Calculations on a film with its surfaces parallel to the (10-10) planes of CaSn2 (about 12 Å thick, with gallium in place of the outermost tin) with PBEsol (remark: doubtful) yield a density of states within about 0.2 eV of the Fermi level of 0.384 states/eV per atom.